- Fr2MoOI5 (space group I4mm), -4.5% uniaxial strain along [110]: HSE06 hybrid DFT (remark: not the ground state) net magnetization 0.11 μ_B/atom
- HfAl$_2$Mn$_3$ (space group P4/mmm): PBEsol+SOC net magnetization 1.22 μ_B/atom
- NiLi7 (space group Fm-3m), on the lattice of NiAg7: HSE06 hybrid DFT net magnetization 0.08 μ_B/atom
- Sr$_2$MnO$_3$ (space group Immm), under uniaxial strain of +1% in the [010] direction: DFT-LDA net magnetization 0.58 μ_B/atom